{"formula": "GaNi₃Te₂", "sg": "P6₃/mmc", "case": "(0001) surface, NSP calculation", "xc": "r2SCAN+rVV10", "γ_surf [J/m2]": 0.23}
{"formula": "ordered Ga₀.₇₅Al₁.₂₅O₃", "sg": "R3", "case": "temperature: 300", "xc": "r2SCAN", "largest principal value of the r2SCAN BTE lattice thermal conductivity tensor at 300 K [W/mK]": 15.89, "direction-averaged phonon thermal conductivity of the isotopically pure crystal at 300 K from the Boltzmann transport equation with r2SCAN [W/mK]": 13.96, "τ_4ph⁻¹/τ_tot⁻¹ for heat-carrying modes (r2SCAN-BTE, T = 300 K) [%]": 2.5, "mean free path above which phonons carry half of the heat at 300 K (Boltzmann transport, r²SCAN) [nm]": 95.1, "r2SCAN-BTE κ_l ∥ a at 300 K [W/mK]": 12.89, "phonon thermal conductivity along b at 300 K from r²SCAN Boltzmann transport calculations [W/mK]": 12.89}
{"formula": "GaO₄V", "sg": "Cmcm", "case": "carriers: holes", "xc": "PBEsol, with the gap widened to HSE06's", "ε_∞ (scissor-corrected to the HSE06 gap)": 3.9, "static permittivity ε_s (HSE06-corrected band gap)": 10.4}
{"formula": "HgZnAs4", "sg": "Pc", "xc": "HSEsol", "net spin moment [μB per atom]": 0.00}
{"formula": "CsBi(CO3)2", "sg": "P21", "xc": "HSE06 with spin-orbit coupling", "Rashba contribution to the spin texture at the conduction band edge (HSE06) [%]": 13, "fraction of the CBM spin texture along a single axis (HSE06) [%]": 100, "overall uniaxial spin fraction at the conduction band minimum in HSE06 [%]": 98, "HSE06 VBM valley splitting [meV]": 0.000, "direct–fundamental bandgap difference ΔE_g in HSE06 with SOC [eV]": 0.13}
{"formula": "Al₂Cu₈Si", "sg": "C2/m", "xc": "r2SCAN", "B_0 [GPa]": 153}
{"formula": "MnRhSn", "sg": "P63/mmc", "case": "(10-11) surface", "xc": "r2SCAN", "γ_surf [J/m2]": 1.39}
{"formula": "HgO₃Si", "sg": "P6₃/m", "xc": "r2SCAN0", "computed smallest direct band-gap energy E_g,dir [eV]": 5.57, "calculated density [g/cm3]": 5.03, "signed distance to the hull of all other phases (positive above) [meV/atom]": 123}
{"formula": "Cu₂Gd₂LaO₁₀SrTa", "sg": "P1̄", "xc": "r2SCAN+U, with HSE06's ε∞", "ε_s": 84.7}
{"formula": "BeP₂Sn", "sg": "Pna2₁", "xc": "DD-r2SCANH with spin-orbit coupling", "DD-r²SCANH direct–fundamental gap difference E_g,dir − E_g [eV]": 0.11}
{"formula": "Ba₄O₁₂SrW₂Zn", "sg": "R3̄", "xc": "r2SCAN+U", "ΔE_f [eV per atom]": -2.83}
{"formula": "O₇PbTi₃", "sg": "P2₁/m", "xc": "HSE06", "mean atomic volume [A^3/atom]": 12.1}
{"formula": "SZn", "sg": "P4₂/mnm", "case": "temperature: 300", "experiment": "SZn (zincblende, F-43m): thermal conductivity = 0.264 W/(cm K) (273 K)", "xc": "HSE06", "lattice part of the thermal conductivity parallel to c at 300 K (Boltzmann transport theory, HSE06 hybrid DFT) [W/mK]": 22.29}
{"formula": "Cd2SeS", "sg": "P3m1", "xc": "HSE06", "computed smallest direct band-gap energy E_g,dir [eV]": 1.70}
{"formula": "Ba₃GeO", "sg": "Pm3̄m", "case": "temperature: 300, bands: hse06, doping: 20", "xc": "Boltzmann transport at a constant relaxation time (r2SCAN's bands fitted to HSE06's, with spin-orbit coupling)", "CRTA Seebeck coefficient α at an n-type carrier density of 10²⁰ cm⁻³ and 300 K [uV/K]": -51, "electron m*_cond at n = 10²⁰ cm⁻³ and 300 K [m0]": 0.28, "n-type Fermi surface complexity factor N_v*K* at 10²⁰ cm⁻³ and 300 K": 1.6, "constant-relaxation-time thermoelectric power for 10²⁰ holes/cm³ at 300 K [uV/K]": 45, "inertial (conductivity) effective mass at 300 K with 10²⁰ holes/cm³ [m0]": 0.19, "p-type Fermi surface complexity factor N_v*K* at 10²⁰ cm⁻³ and 300 K": 2.2}
{"formula": "F₂MoO₂", "sg": "Fmm2", "xc": "perturbation theory for phonon-assisted absorption (PBEsol, moved to HSE06's band edges)", "phonon-assisted α for ħω just above E_g [per cm]": 906.4, "phonon-assisted absorption coefficient at E_g + 0.2 eV and 10 K [per cm]": 549.9}
{"formula": "Be2Ga2SnO7", "sg": "Cmc21", "case": "gap: own", "xc": "MPB, on r2SCAN", "shortest wavelength with anomalous dispersion in a waveguide [nm]": 747}
{"formula": "HgMg₂Sb₄Zn", "sg": "P2₁", "case": "(010) surface", "xc": "r2SCAN", "γ_surf [J/m2]": 0.40}
{"formula": "C₄F₂₄Fe₂O₉Sb₄", "sg": "C2", "xc": "r2SCAN+U+rVV10", "computed band-gap energy [eV]": 3.12}
{"formula": "P₂Rh₂RuSiTi₃", "sg": "Amm2", "xc": "r2SCAN+rVV10", "mean atomic volume [A^3/atom]": 13.8}
{"formula": "TlAlSe2", "sg": "I4/mcm", "xc": "HSE06", "computed band-gap energy [eV]": 0.99}
{"formula": "AlTiSbO6", "sg": "P42nm", "xc": "r2SCAN, quasi-harmonic to first order", "mean linear thermal expansion coefficient at 300 K from r2SCAN [10⁻⁶/K]": 5.0, "r²SCAN mean coefficient of linear thermal expansion (CLTE) between 300 and 1000 K [10⁻⁶/K]": 6.6, "average Grüneisen parameter at 300 K (r2SCAN)": 1.16, "(∂P/∂T)_V at 300 K (r2SCAN) [MPa/K]": 3.26}
{"formula": "AgMg₂ScSe₄", "sg": "Cmmm", "xc": "r2SCAN+rVV10", "mean atomic volume [A^3/atom]": 21.1}
{"formula": "Sb₂Te", "sg": "P3̄m1", "case": "(101̄2) surface", "xc": "r2SCAN+rVV10", "γ_surf [J/m2]": 0.40}